First-principles data

InN3Zn3 (R3m, #160) was studied in r2SCAN, where its density equals 6.54 g/cm³, its energy above the convex hull of competing phases equals 40 meV per atom, its cohesive energy equals 3.03 eV atom⁻¹ and its density of states at the Fermi energy equals 0.00 per eV per atom.
GaO6Y3 (Ibca, #73) was studied in r2SCAN+U, where its density equals 5.21 g/cm³.
Within r2SCAN, MnFe (P4/mmm) is found to have a density of 7.25 g/cm³, an energy above the convex hull of competing phases of 62 meV per atom, a cohesive energy of 3.89 eV atom⁻¹ and a density of states at the Fermi energy of 0.42 per eV per atom.
GaHfN (Pmn21, #31) was studied in r2SCAN, where its density equals 10.19 g/cm³, its energy above the convex hull of competing phases equals 79 meV per atom, its cohesive energy equals 5.86 eV atom⁻¹ and its density of states at the Fermi energy equals 0.22 per eV per atom.